Calculated properties

Formula; Space group; Method; Remark; Result
monoclinic K3CmAs2S8; C2/c, #15; r2SCAN+rVV10; -; "formation energy relative to the convex hull 0.0 meV atom⁻¹; E_coh 3.75 eV atom⁻¹; ρ 3.39 g/cm^3; total magnetic moment 7 μB per formula unit; SOC-corrected formation energy -1.053 eV atom⁻¹"
BaCuMgSe3; Cmcm; r2SCAN; metallic, and in good metals electrons carry most of the heat; "bulk/shear modulus ratio 2.46; longitudinal wave velocity 3.67 km/s; shear-wave speed cs 1.89 km/s; Debye sound velocity vD 2.11 km/s; Debye temp. 217 K; minimal lattice thermal conductivity (k_min) 0.49 W/(m K)"
orthorhombic calcium silver silicide (Ca5Ag2Si2); Cmce, #64; r2SCAN; -; "ε″ (interband, 3 eV) 8.2; ε″ (interband, 5 eV) 3.9"
triclinic C11H11Br2NO5; P-1, #2; r2SCAN+rVV10; -; "formation energy relative to the convex hull 393 meV atom⁻¹; E_coh 4.64 eV atom⁻¹; ρ 2.05 g/cm^3"